First-principles data

dissociative electron attachment to gas-phase GaFBr2 yielding Br⁻ and GaFBr | CCSD(T)//ωB97X-D3(BJ) (remark: not checked against measurements) | thermochemical threshold energy at 0 K: 0.29 eV
OH-functionalized amorphous InGaZnO4 (6.9 groups/nm²), reaction O-H* + BCl3 → O-BCl2* + HCl (first ligand exchange), 1.16 nm² cell | r2SCAN+rVV10 (remark: one patch of a glass that a learned potential made; other bonds change too; the saddle covers only part of the step) | change in the cell's outward dipole (at the transition state, from the surface before the step): -0.37 e Å
Ti(NH)I4 adsorbed on N/Ti-terminated TiN(100) | rev-vdW-DF2 (remark: this method missed its lab check) | formation energy (against Ti(s), HI(g), NH3(g) and H2(g)): -8.08 eV
cubic Al-Y compound Al2Y (Fd-3m), jump of one host Al atom into a neighboring Al vacancy, 2.78 Å jump with fractional vector 0, -0.25, 0.25 | RPBE (remark: not checked against measurements) | energy barrier: 0.78 eV
bcc Mo/fcc Rh heterointerface with Mo(110) ∥ Rh(111) as the contact planes, listed from the bottom up, matched at 5:6 surface cells, strained by up to 2.2%, each crystal's close-packed rows turned from the last one's by 19° | DFT-PBEsol (remark: the same calculation in r2SCAN missed its lab check; an idealized interface) | work of adhesion (between the lower Mo and the upper Rh): 5.08 J/m²
amorphous In-Ga-O with In:Ga = 1:2, O atom (neighbours Ga at 1.88 Å (which has 5 O), Ga at 2.02 Å (6 O), In at 2.17 Å (6 O), In at 2.33 Å (6 O); 2.68 Å from the defect) at an O vacancy (charge +2; the missing O was bonded to 1 In and 2 Ga; nearest metals Ga at 2.1 Å, In at 2.1 Å, Ga at 2.2 Å, Ga at 2.6 Å and Ga at 3.4 Å) | HSE06 ΔSCF on r2SCAN geometries (remark: not checked against measurements; a learned potential made the glass; includes a lasting rearrangement of the glass; without the cell's charged background, about 0.2 eV higher per unit of positive charge) | core-level O 1s binding-energy shift (relative to its element's mean in the defect-free film): 0.26 eV
beta-Ga2O3, substitutional Cr impurity at the Ga site, on the Ga site with 6 O neighbours at a mean 2.00 Å, net spin 1 μB at charge +2 and 2 μB at charge +1, in a metastable form at charge +2 | HISS (remark: may be a broken-symmetry spin state; the host also self-traps holes; such values missed their lab check) | vertical photoionization energy (hole release from charge +2): 2.09 eV
the gas-phase dissociative electron attachment e⁻ + NFCl2 → NFCl⁻ (as loosely held pieces) + Cl | CCSD(T)//ωB97X-D3(BJ) (remark: not checked against measurements; a ground state's spin is unsure) | thermochemical threshold energy at 0 K: -0.19 eV
SnO2 (P42/mnm) with a substitutional tantalum concentration of 1.7×10²¹ cm⁻³ (6.25% of the tin positions), periodic array of neutral dopants, at the undoped r2SCAN lattice, no spin-orbit coupling | DFT-r2SCAN (remark: not checked against measurements; the mass is rough, as the band is strongly mixed) | band velocity relative to the undoped band's (corrected for the array's band folding, at the Fermi surface): 0.71
zinc blende GaP, substitutional Sn impurity at the Ga site, charge +1, no free-carrier scattering, 1e20 defects/cm³ | r2SCAN + T-matrix and Boltzmann transport (remark: this method missed its lab check on dopants that give free carriers; the defect's scattering is probably a little low) | lattice thermal conductivity at 300 K (free paths limited by boundaries to 20 nm): 6.87 W/(m K) | lattice thermal conductivity at 300 K (free paths limited by boundaries to 100 nm): 16.0 W/(m K) | lattice thermal conductivity at 300 K (free paths limited by boundaries to 1000 nm): 34.2 W/(m K)
gaseous RhS⁻, anion of: rhodium monosulfide | ωB97M-V//ωB97X-D3(BJ) | ground-state spin multiplicity: 3
non-crystalline Si3N4, one Kr atom, at one cell's bottleneck, in a ring of 5 Si and 5 N atoms, centred 1.04 Å from the nearest atom of the undisturbed glass, closest contact Kr to Si 2.20 Å | rev-vdW-DF2 on r2SCAN+rVV10 geometries (remark: not checked against measurements; a learned potential made the glass; bonds of the glass change) | barrier to permeation (highest point of the easiest path through the glass, relative to the free gas): 8.64 eV | barrier to diffusion (highest point of the easiest path through the glass, relative to the lowest site): 6.45 eV
a-SiO2 film with Ru(0001) top and bottom electrodes and 1.1 × 10¹⁴ extra O atoms/cm², interface 1 | DFT-PBEsol (remark: one small model of the interface; the same calculation in HSE06 failed its lab check) | electron barrier from the Fermi level to the oxide's CBM: 2.79 eV
aqueous conversion of [Ni(C2H4NO2)(H2O)4]⁺ (octahedral, triplet, ligand bound by 1 O on N and 1 carbonyl O, protonated at amide N) to [Ni(C2H4NO2)(H2O)3]⁺ (square pyramidal, triplet, ligand bound by 1 O on N and 1 carbonyl O, protonated at amide N), balanced by liquid water; ligand, in any protonation state: acetohydroxamate | PBE0-D3(BJ)/SMD//B3LYP-D4 with no outer waters (remark: not checked against measurements; a structure keeps a stray imaginary mode) | standard Gibbs energy change at 25 °C: 16.0 kJ/mol
the aqueous cleavage of the Si-N bond of Si(NH2)3-NH2 (a cluster model of silicon nitride) by H3PO4, 3 further explicit waters, etchant at 1 mol/L, associative path | B3LYP-D4/C-PCM (remark: this method missed its lab check; ωB97M-V's Si-N barriers are far below those from measured etch rates) | Gibbs energy rise at 25 °C (between the two points that set ωB97M-V's barrier): 50.6 kJ/mol
cubic Cu (Fm-3m), S at an interstitial site, most stable site, S next to 6 Cu, S taken from S2 gas | DFT-r2SCAN (remark: not checked against measurements) | solution energy (without zero-point energy): 2.08 eV | solution energy (with zero-point energy): 2.12 eV
zinc blende Al0.67Sc0.33N with Lu on 4.17% of the cation sites, stress-free, one quasi-random Al30Sc16Lu2N48 cell | r2SCAN+rVV10 (remark: the same calculation in HSE06 missed its lab check) | theoretical band gap (counting any defect levels): 3.13 eV
CH2NC(CH3)NC* → CH3CNCH2* + CN* step on the Ni-terminated (100) facet of δ-Ni2Si, indexed with b < a < c | rev-vdW-DF2 (remark: not checked against measurements) | reaction energy (each species adsorbed separately): -0.40 eV
the transition state for diffusion of O into the Si-terminated C54-TiSi2(111) surface, axes a < b < c, 1.5 O atoms/nm², between its most stable site on the surface and that up to 2.15 Å deep | rev-vdW-DF2 (remark: the clean surface is partly reconstructed) | height of O above the clean surface's top atoms: -1.38 Å | distance from O to the nearest Si: 1.81 Å | distance from O to the nearest Ti: 1.95 Å | Bader charge of O: -1.53 e
a-Al2O3 slab with 7.2 surface OH per nm², reaction O-H* + BCl3 → O-BCl2* + HCl, 1.11 nm² cell, gas at 10 Pa | transition-state theory on optB88-vdW//r2SCAN+rVV10 (remark: not checked against measurements; one patch of a glass that a learned potential made; other bonds change too; the slab has a lower form; with estimated vibrations) | Arrhenius activation energy of desorption of the gaseous product (250 °C): 0.43 eV | log10 of the rate constant of desorption of the gaseous product in s⁻¹ (250 °C): 11.2
In-Ga-Zn oxide (amorphous, 3:1:2 metal atomic ratio), Ga atom (neighbours O at 1.84, 1.85 and 1.87 Å; H at 1.59 Å; nearest metal Ga at 3.08 Å; 1.59 Å from the defect) at an O vacancy holding two H (charge 0; as two H on metals; the missing O was bonded to 2 In and 1 Ga; nearest metals Ga at 1.8 Å, In at 2.1 Å, In at 2.4 Å, Ga at 3.4 Å and Zn at 3.5 Å) | HSE06 on r2SCAN geometries (remark: such values missed their lab check; a learned potential made the glass; the sign means little, as η is near 1) | quadrupole coupling C_Q of ⁷¹Ga: -11.8 MHz | field-gradient asymmetry η: 0.92
Sc-doped t-HfO2 (P42/nmc) with 6.25% cation substitution, 1.56% charge-compensating and 1.56% uncompensated O vacancies per O site, stress-free, one quasi-random Hf30Sc2O62 cell | DFT-r2SCAN (remark: the same calculation in r2SCAN+rVV10 missed its lab check; the tetragonal cell is distorted, and is tetragonal only on average) | energy relative to the polar Pca21 phase: 46.2 meV per formula unit
interstitial H in amorphous Ga-Zn oxide (Ga:Zn = 1:2), Fermi level at the conduction band minimum, against ½H2 | HSE06 (relaxed in HSE06) (remark: a learned potential made the glass; not checked against measurements) | standard deviation over sites of the formation energy (charge +1): 0.24 eV | standard deviation over sites of the formation energy (charge -1, counting only the hydride at -1): 0.27 eV
the aqueous cleavage of the Si-N bond of Si(CH3)2(NH2)-NHSiH3 (a cluster model of SiCN) by HF, 3 further explicit waters, etchant at 1 mol/L, associative path | LC-ωPBE-D3(BJ)/SMD//B3LYP-D4 (remark: this method missed its lab check) | Gibbs energy of the reactant complex relative to the separated reactants (25 °C): -13.0 kJ/mol | Gibbs energy of the first transition state relative to the separated reactants (Si-F forms, 25 °C): 6.3 kJ/mol | Gibbs energy of the first intermediate relative to the separated reactants (adduct, 25 °C): -24.9 kJ/mol | Gibbs energy of the second intermediate relative to the separated reactants (adduct, 25 °C): 25.8 kJ/mol | Gibbs energy of the third transition state relative to the separated reactants (Si-N breaks and H transfer, 25 °C): 31.6 kJ/mol | Gibbs energy of the product complex relative to the separated reactants (25 °C): -56.3 kJ/mol